We ran DFT-r2SCAN on Rh2Sn3 in P63/mmc and found that its formation energy is -0.40 eV per atom.